| formula | symmetry | system | functional | remark | result |
|---|---|---|---|---|---|
| AuCu$_{2}$GeTe$_{4}$ | I$\bar{4}$2m | neutral copper-site vacancy, 32-atom supercell, referenced to the pure elements | SG4 | doubtful: it includes the strain energy of another functional's geometry | defect formation energy 0.70 eV |
| CaHf$_{2}$Ir$_{2}$(100) slab | I4/mmm | 4.4 Å thick film | r²SCAN | doubtful | density of states within about 0.2 eV of the Fermi level 0.878 states/eV per atom |